NaLiSn2Cl6 (R3, rhombohedral) by HISS+SOC (remark: without LO-TO splitting) -> highest phonon wavenumber at q = 0 (without LO–TO splitting) 286 1/cm
ordered Ge0.5Si5.5C (R3m, rhombohedral) by SevenNet-0 (machine-learned potential) -> heat of formation 0.23 eV atom⁻¹